First-principles data

Formula, Case, Theory, Remark, Reaction energy of ligand uptake [eV]
β-ZrF₄(100) surface, "reaction Zr(OiPr)2* + F* + iPrOH(g) → Zr(OiPr)3* + HF(g) at a top Zr atom (originally bonded to 6 F), A = 1.54 nm² per surface cell", ωB97M-V//r²SCAN+rVV10, not checked against measurements; a state may be metastable, 0.61
"(0001) surface of fluorinated α-Al₂O₃, 15.3 F atoms/nm²", "reaction Al(CH3)2* + F* + Al(CH3)3(g) → Al(CH3)3* + AlF(CH3)2(g) at a top Al atom (originally bonded to 3 O and 3 F), A = 1.37 nm² per surface cell", ωB97M-V//r²SCAN+rVV10, not checked against measurements, 1.50
adsorbate-free wurtzite ZnO(101̄0), "reaction Zn(SCH3)* + CH3SH(g) → Zn(SCH3)2* + H* (on O) at a top Zn atom (originally bonded to 3 O), A = 1.34 nm² per surface cell", HSE06-D3(BJ)//r²SCAN+rVV10, not checked against measurements; a state may be metastable, -1.89
(100) surface of HfF₄, "reaction Hf* + F* + HCl(g) → HfCl* + HF(g) at a top Hf atom (originally bonded to 6 F), A = 1.52 nm² per surface cell", rev-vdW-DF2//r²SCAN+rVV10, not checked against measurements, 0.25
(101̄4) surface of NiCl₂, "reaction Ni(OH)* + Cl* + H2O(g) → Ni(OH)2* + HCl(g) at a top Ni atom (originally bonded to 5 Cl), A = 1.44 nm² per surface cell", ωB97M-V//r²SCAN+rVV10, not checked against measurements, 0.35
fluorinated (1̄11) facet of m-HfO₂ carrying 18.3 F per square nanometre, "reaction Hf* + F* + CF3COOH(g) → Hf(CF3COO)* + HF(g) at a top Hf atom (originally bonded to already come out onto the surface, 6.3 Å from its site, and has 6 F), rebuilt surface structure, A_cell = 1.31 nm²", rev-vdW-DF2//r²SCAN+rVV10, "not checked against measurements; the surface has many rebuilt forms, and lower ones may exist; the surface is metastable, as it has a lower form", 0.20
(110) face of rutile TiO₂ without adsorbates, "reaction Ti(HCOO)3* + HCOOH(g) → Ti(HCOO)4* + H* (on O) at a top Ti atom (originally bonded to 5 O), A = 1.15 nm² per surface cell", HSE06-D3(BJ)//r²SCAN+rVV10, not checked against measurements; a state may be metastable; sensitive to the slab's thickness, -0.68
HfF4(100), "reaction Hf(HCOO)* + F* + HCOOH(g) → Hf(HCOO)2* + HF(g) at a top Hf atom (originally bonded to 6 F), 1.52 nm² cell", rev-vdW-DF2//r²SCAN+rVV10, not checked against measurements, -0.14
fluorinated (1̄11) facet of m-ZrO₂ carrying 18.0 F per square nanometre, "reaction ZrH3* + F* + H2(g) → ZrH4* + HF(g) at a top Zr atom (originally bonded to already come out onto the surface, 6.4 Å from its site, and has 6 F), rebuilt surface structure, A_cell = 1.33 nm²", rev-vdW-DF2//r²SCAN+rVV10, "not checked against measurements; includes a rearrangement of the surface; the surface has many rebuilt forms, and lower ones may exist; the surface is metastable, as it has a lower form", 2.09
"amorphous-phase SiO₂, θ(F) = 4.1 nm⁻²", "reaction Si* + F* + C2H6(g) → Si(C2H5)* + HF(g) at a top Si atom (originally bonded to 3 O and 1 F), A = 1.45 nm² per surface cell", rev-vdW-DF2//r²SCAN+rVV10, not checked against measurements; one patch of a glass that a learned potential made, 1.33
pristine bixbyite In₂O₃(111) surface, "reaction InCl3* + THF(g) → InCl3(THF)* at a top In atom (originally bonded to 5 O), A = 1.78 nm² per surface cell", r²SCAN+rVV10, not checked against measurements; a state may be metastable; the last uptake includes an O atom's return to its site, -0.70
(110) surface of MgF₂, "reaction MgBr* + F* + HBr(g) → MgBr2* + HF(g) at a top Mg atom (originally bonded to 5 F), A = 1.58 nm² per surface cell", r²SCAN+rVV10, not checked against measurements; a state may be metastable, 0.32
α-AlF3(11-20), "reaction Al* + F* + Hhfac(g) → Al(hfac)* + HF(g) at a top Al atom (originally bonded to 5 F), 1.39 nm² cell", RPBE//r²SCAN+rVV10, not checked against measurements, -0.04
ScF₃ (100) facet at its site of sixfold coordination, "reaction ScCl2* + F* + SiCl4(g) → ScCl3* + SiFCl3(g) at a top Sc atom (originally bonded to 6 F), A = 1.62 nm² per surface cell", HSE06-D3(BJ)//r²SCAN+rVV10, not checked against measurements; a state may be metastable, 0.08
fivefold site on the (011̄2) surface of GaF₃, "reaction Ga* + F* + H(Me2amd)(g) → Ga(Me2amd)* + HF(g) (Me2amd = N,N'-dimethylacetamidinate) at a top Ga atom (originally bonded to 5 F), A = 2.01 nm² per surface cell", RPBE//r²SCAN+rVV10, not checked against measurements, -0.29
"fluorinated β-Ga₂O₃(010), θ(F) = 11.6 nm⁻²", "reaction Ga(C2H5)* + F* + C2H6(g) → Ga(C2H5)2* + HF(g) at a top Ga atom (originally bonded to 3 F and 2 O), A = 1.37 nm² per surface cell", r²SCAN+rVV10, "not checked against measurements; a state may be metastable; the surface is metastable, as it has a lower form", 2.21
(010) surface of YF₃, "reaction Y* + F* + SiH4(g) → YH* + SiH3F(g) at a top Y atom (originally bonded to 8 F), A = 1.66 nm² per surface cell", rev-vdW-DF2//r²SCAN+rVV10, not checked against measurements, 1.29
a-AlOF, "reaction Al* + F* + H(Me2amd)(g) → Al(Me2amd)* + HF(g) (Me2amd = N,N'-dimethylacetamidinate) at a top Al atom (originally bonded to 4 F and 2 O), rebuilt surface structure, A_cell = 1.39 nm²", RPBE//r²SCAN+rVV10, not checked against measurements; one site of one small amorphous model, 0.69
(110) surface of CuCl, "reaction Cu* + CNCH3(g) → Cu(CNCH3)* at a top Cu atom (originally bonded to 3 Cl), A = 1.60 nm² per surface cell", HSE06-D3(BJ)//r²SCAN+rVV10, "not checked against measurements; the whole slab distorted, so it may not be the real surface", -1.32
δ-phase ZnCl₂(100), "reaction Zn* + Cl* + HCOOH(g) → Zn(HCOO)* + HCl(g) at a top Zn atom (originally bonded to 4 Cl), A = 1.82 nm² per surface cell", rev-vdW-DF2//r²SCAN+rVV10, not checked against measurements, 0.22
(001) surface of SnF₄, "reaction Sn(NMe2)* + F* + HNMe2(g) → Sn(NMe2)2* + HF(g) at a top Sn atom (originally bonded to 6 F), A = 1.65 nm² per surface cell", RPBE//r²SCAN+rVV10, not checked against measurements; a state may be metastable, 1.15
Cu(111) with an adatom, "reaction Cu(Me2amd)* + H(Me2amd)(g) → Cu(Me2amd)2* + 0.5 H2(g) (Me2amd = N,N'-dimethylacetamidinate) at the added Cu atom (originally bonded to 3 Cu), 1.37 nm² cell", RPBE//r²SCAN+rVV10, not checked against measurements, 0.29
Rh(111) with an adatom, "reaction RhCl2(CO)* + CO(g) → RhCl2(CO)2* at the added Rh atom (originally bonded to 3 Rh), 1.55 nm² cell", rev-vdW-DF2//r²SCAN+rVV10, not checked against measurements; a state may be metastable; its electronic state is in doubt; r2SCAN+rVV10's magnetism here may be an artefact, -2.28
a-HfOF₂, "reaction HfCl2* + F* + SiCl4(g) → HfCl3* + SiFCl3(g) at a top Hf atom (originally bonded to 6 F), A = 1.39 nm² per surface cell", RPBE//r²SCAN+rVV10, not checked against measurements; one site of one small amorphous model, 0.12